Simulation summary

Cu (Fm-3m), decohesion at a (100) layer of zirconium atoms substituting for copper, Zr coverage 3.92 atoms nm⁻² or 1 per 4 primitive 1×1 cells, no net cell charge, cleavage through a 1.79 Å interlayer gap by RPBE on rescaled r2SCAN geometries (remark: not checked against measurements) => relaxed cleavage energy (sum over both faces) 2.44 J/m2
Mo (Im-3m), cleavage through a sheet of Re on Mo sites in the (100) plane, 2.52 Re per nm² or 1 per 4 primitive cells of the plane, neutral cell, cut between atomic planes 1.58 Å apart by r2SCAN+rVV10 on r2SCAN geometries (remark: not checked against measurements; r2SCAN probably overstates the clean faces' magnetism) => relaxed cleavage energy (sum over both faces) 7.54 J/m2
Fe (Im-3m), (100) cleavage through a layer of interstitial H, H coverage 3.22 atoms nm⁻² or 1 per 4 primitive 1×1 cells, no net cell charge, cleavage through a 1.39 Å interlayer gap by r2SCAN+rVV10 on rescaled PBEsol geometries (remark: not checked against measurements) => relaxed cleavage energy (sum over both faces) 5.26 J/m2
SiO2 (P3121), cleavage on the (11-20) plane, α-quartz structure, a corrugated cut whose sides interlock by 1.41 Å, with O outermost on both sides by r2SCAN (remark: not checked against measurements; may depend on the slab's thickness; the slab may have begun to change phase, so it may depend on the thickness; the clean faces are a reconstruction, which may need heat to form) => relaxed W_sep (1×1 cell, total for the two surfaces) 3.03 J/m2